Simulation summary

| Compound | Space group | Functional | Remark | Enthalpy of mixing ΔH_mix from the Pmn21 end members RbIO3 and KIO3 [meV/atom] |
|---|---|---|---|---|
| KRbI2O6 | Pm | mBEEF | doubtful: the cell and its end members may not have kept one structure | 1.690 |